Calculated properties

Compound	Symmetry	System	Method	Remark	Result
BeO	#176	neutral hydrogen interstitial, 36-atom supercell, Be-rich conditions	DFT-HSE06	-	defect formation enthalpy ΔHf 2.57 eV
IrCo	#160	iron-for-cobalt substitution (site 4 of 4), 25% Fe doping	PBEsol+DMFT	not the ground state	maximum dynamically screened moment of a d shell in the paramagnetic state 1.381 Bohr magnetons; largest instantaneous d-shell moment m_inst 2.241 Bohr magnetons
Mn2CoSi	#139	neutral vacant cobalt site, 32-atom simulation cell	DFT-r2SCAN	doubtful: the cell may not be fully relaxed	DOS near EF (about ±0.4 eV) 0.597 states/eV per atom; net μ_spin per cell 50.67 Bohr magnetons
Mg2Cd4HgSe7	#160	phosphorus-for-selenium substitution (site 3 of 7), sublattice concentration 1/28	r2SCAN+D4	doubtful: the moment doesn't fit the electron count, so bands are partly filled on this k-mesh	net μ_spin per cell 0.556 Bohr magnetons; maximum local spin moment 0.113 Bohr magnetons
Mo4Rh8CoNi3	#8	-	MACE-MPA-0 (machine-learned potential)	-	cell volume per atom 13.6 Å3/atom
InGa3AlP5(010) slab	#8	t_film = 7.8 Å	DFT (LDA)	-	E_vac − E_VBM 5.57 eV
IrRh7	Fm-3m	neutral Ir vacancy, 32-atom cell	N12	-	DOS near EF (about ±0.4 eV) 1.409 states/eV per atom
CoCu4Al5(010) slab	#12	t_film = 8.0 Å	DFT-r2SCAN	-	specific surface energy 1.61 J/m2
Sc3Ga	#221	neutral oxygen interstitial, 32-atom supercell, Sc-rich conditions	SevenNet-0 (machine-learned potential)	-	defect formation enthalpy ΔHf -5.17 eV
A15 V3Au	Pm-3n	Zn substituting for Au, 1 in 8	DFT-HSE06	-	DOS near EF (about ±0.4 eV) 0.766 states/eV per atom
Cd3Zn2S4Te	#5	gold-for-cadmium substitution (site 1 of 3), sublattice concentration 1/9	DFT (LDA)	doubtful	net μ_spin per cell 0.466 Bohr magnetons; maximum local spin moment 0.120 Bohr magnetons
Cd3AsCl2Br	#6	neutral vacant chlorine site (2-fold site), 28-atom simulation cell	DFT-r2SCAN	-	net μ_spin per cell 1 Bohr magnetons; maximum local spin moment 0.147 Bohr magnetons
RbH2OF(010) slab	#62	t_film = 8.3 Å	BLYP	-	conduction band minimum below the vacuum level 1.34 eV
Mn2As(110) slab	#216	t_film = 3.9 Å	DFT (LDA)	doubtful: it includes the strain energy of another functional's geometry	specific surface energy 2.10 J/m2
Pd5Sn(100) slab	#12	t_film = 12.4 Å	DFT-HSE06	doubtful: it includes the strain energy of another functional's geometry	specific surface energy 1.42 J/m2
Ca6Pd5Ag	Cmmm	-	DFT-r2SCAN	-	DOS near EF (about ±0.4 eV) 0.316 states/eV per atom
La2Au3AgAl4	#115	neutral vacant aluminum site (site 1 of 3), 30-atom simulation cell	DFT-PBEsol	-	DOS near EF (about ±0.4 eV) 0.605 states/eV per atom
Ta3VMn2Os2	#107	-	MACE-MPA-0 (machine-learned potential)	-	Voigt–Reuss–Hill shear modulus 98.30 GPa; polycrystalline Young's modulus (Hill) 262.7 GPa; highest Gamma-point phonon wavenumber of the calculated cell 259.5 cm-1; ΔE_mix vs. P4/mmm Ta2MnOs and P4/mmm V2MnOs 22.73 meV/atom; Poisson's ratio (Hill) 0.337; isotropic aggregate VP 5.098 km s⁻¹
V2S3(11-20) slab	#167	t_film = 8.4 Å	DFT-r2SCAN	-	net magnetic moment μ 0.80 Bohr magnetons per atom
FrHO	#36	neutral interstitial oxygen, 36-atom simulation cell	DFT-PBEsol	-	max. displacement of host atoms 0.448 angstrom
TlAu3O6	#12	2D form, 1 layer thick	rVV10	-	ΔEf -0.28 eV per atom
MgCd2Se3(11-20) slab	#164	t_film = 7.9 Å	MS0	-	E_vac − E_VBM 5.24 eV
Ru3Ir2NiAl2	#123	-	DFT-r2SCAN	-	unit-cell parameter a 2.742 angstrom; length of lattice vector c 14.05 angstrom; mass density 12.57 g/cm3; average nearest-neighbour interatomic distance 2.590 angstrom; shortest interatomic distance 2.485 angstrom
Sc4Ge2N	#139	carbon-for-nitrogen substitution, sublattice concentration 1/5	r2SCAN+SOC	doubtful: it includes the strain energy of another functional's geometry	energy of substitution 2.19 eV